## HfZrSn2Se8, nanosheet, uniaxial strain εxx = +1.2%, x ∥ shortest lattice vector
PET-OMat-S (machine-learned potential) results
strain energy per atom: 1.128 meV atom⁻¹
uniaxial stress (tension positive): 0.671 N/m

## vanadium(III) bromide, nanosheet, biaxially strained in plane by +1.5%
PBE+U results
maximum atom-resolved spin moment: 2.137 μ_B

## SrMnSbF in P4/nmm
PET-OMat-S (machine-learned potential) results
remark: doubtful: it relaxed to a cell whose proportions differ from the given one's by over 8%
atomic volume: 23.9 Å³/atom

## W5Mo2C7 in Cm
DFT (PBE) results
formation energy per atom: -0.21 eV per atom